hybrid DFT (HSE06) predicts that an N vacancy near the interface of Al2SiO5 on GaN(0001) (6.2 Å into the GaN from interface 2, the N face, (000-1), of GaN against Al2SiO5, at a site bonded to 4 Ga) (remark: one site in one model; a metastable level; this method missed its lab check; includes rebonding) has an ET,vert(+3→+2) − EV(GaN) of 1.49 eV, an ionic relaxation energy in charge state +2 after a vertical transition from charge state +3 of 1.00 eV, an ET,vert(+2→+3) − EV(GaN) of -0.43 eV, an ionic relaxation energy in charge state +3 after a vertical transition from charge state +2 of 0.92 eV and a ΔQ between the relaxed geometries of charge states +3 and +2 of 4.4 amu^½ Å.